DFT results

At the MS1 level, the (110) surface of WCrB2 (I41md, no. 109) (film 6.4 angstroms in thickness) (remark: doubtful: it includes the strain energy of another functional's geometry) shows a surface energy of 2.71 J/m².